First-principles data

Ca2Co3PdGe2P2 in C2 was studied in r²SCAN, where its density equals 6.012 g/cm³, its mean distance to the nearest neighbour equals 2.406 Å, its lattice constant a equals 5.660 Å, its lattice constant b equals 9.837 Å, its lattice constant c equals 5.661 Å and its β of the conventional cell equals 90.47 °.

silver(I) phosphate in P$\bar{4}$3n (under uniaxial strain of -1.6% in the [001] direction) was studied in HSE06, where its density equals 6.272 g/cm³, its mean distance to the nearest neighbour equals 1.857 Å, its shortest distance from O to its first shell of neighbours equals 1.545 Å, its longest distance from O to its first shell of neighbours equals 1.545 Å and its mean transverse strain equals 0.635 %. In experiments on unstrained Ag3PO4 (P-43n), the density is 6.4 g/cm³.

Nb$_2$WO$_8$ in Cm was studied in PBEsol, where its density equals 5.370 g/cm³, its mean distance to the nearest neighbour equals 1.848 Å, its lattice constant a equals 21.04 Å, its lattice constant b equals 3.803 Å, its lattice constant c equals 3.847 Å and its β of the conventional cell equals 90.23 °.

Within HSE06+D3, C4H5Br3O3 in P-1 (at 6 GPa) is found to have a density of 3.494 g/cm³, a mean distance to the nearest neighbour of 1.296 Å and a mean distance from the Br site to its first shell of neighbours of 1.919 Å.

Ba$_2$Ni$_4$Zn$_3$Ga in P$\bar{4}$m2 was studied in r²SCAN, where its density equals 6.809 g/cm³, its mean distance to the nearest neighbour equals 2.617 Å, its lattice constant a equals 4.328 Å, its lattice constant c equals 10.10 Å and its mean distance from the Ni site to its first shell of neighbours equals 2.487 Å.

Fe$_2$PtNiSi$_4$ in Amm2 was studied in r²SCAN, where its density equals 8.125 g/cm³, its mean distance to the nearest neighbour equals 2.366 Å, its lattice constant a equals 3.213 Å, its lattice constant b equals 6.218 Å, its lattice constant c equals 9.777 Å and its mean distance from the Fe site to its 11 nearest neighbours equals 2.594 Å.

Within PBEsol, Mg$_2$ZnAl$_2$ in P2/m is found to have a density of 3.071 g/cm³, a mean distance to the nearest neighbour of 2.779 Å and a mean distance from the Zn site to its 12 nearest neighbours of 2.992 Å.

Within PBEsol, Mn2PtIn in F-43m is found to have a density of 11.38 g/cm³, a mean distance to the nearest neighbour of 2.710 Å, a lattice constant a of 6.258 Å and a mean distance from the Pt site to its 8 nearest neighbours of 2.710 Å.

Pt5Ag in P-62m was studied in PBEsol, where its density equals 19.57 g/cm³, its mean distance to the nearest neighbour equals 2.744 Å, its lattice constant a equals 4.789 Å, its lattice constant c equals 4.628 Å and its mean distance from the Ag site to its 12 nearest neighbours equals 2.802 Å.

Ca$_3$NiN$_3$ in Cmcm was studied in PBEsol, where its density equals 3.576 g/cm³, its mean distance to the nearest neighbour equals 2.029 Å, its lattice constant a equals 8.424 Å, its lattice constant b equals 9.842 Å, its lattice constant c equals 4.950 Å and its mean distance from the Ni site to its 3 nearest neighbours equals 1.809 Å.

Within r²SCAN, HgSc4As4Se in R3m is found to have a density of 4.409 g/cm³, a mean distance to the nearest neighbour of 2.611 Å, a lattice constant a of 4.340 Å, a lattice constant c of 52.57 Å and a mean distance from the Sc site to its 4 nearest neighbours of 2.636 Å.

metallic lead in Pm$\bar{3}$n was studied in r²SCAN, where its density equals 10.78 g/cm³, its mean distance to the nearest neighbour equals 3.266 Å, its lattice constant a equals 6.344 Å and its mean distance from the Pb site to its first shell of neighbours equals 3.655 Å. In the lab, Pb (Fm-3m) shows a density of 11.34 g/cm³ (cast).

Ti$_2$Cu$_4$Ni$_2$B in I4/mmm was studied in PBEsol, where its density equals 7.521 g/cm³, its mean distance to the nearest neighbour equals 2.110 Å, its lattice constant a equals 5.215 Å, its lattice constant c equals 7.764 Å and its mean distance from the Cu site to its first shell of neighbours equals 1.985 Å.

Pb$_2$SnHg$_2$S$_5$ in R3m was studied in r²SCAN, where its density equals 7.625 g/cm³, its mean distance to the nearest neighbour equals 2.851 Å, its lattice constant a equals 4.086 Å, its lattice constant c equals 49.46 Å and its mean distance from the S site to its 6 nearest neighbours equals 2.880 Å.

Within r²SCAN, PtCo$_3$Al$_4$ in P4/mmm is found to have a density of 8.276 g/cm³, a mean distance to the nearest neighbour of 2.479 Å, a lattice constant a of 2.802 Å, a lattice constant c of 12.27 Å and a mean distance from the Pt site to its 14 nearest neighbours of 2.797 Å.

Within r²SCAN, BaScPd$_2$Sb$_2$ in P$\bar{3}$m1 is found to have a density of 7.167 g/cm³, a mean distance to the nearest neighbour of 2.880 Å, a lattice constant a of 4.606 Å, a lattice constant c of 8.055 Å and a mean distance from the Sc site to its 12 nearest neighbours of 3.036 Å.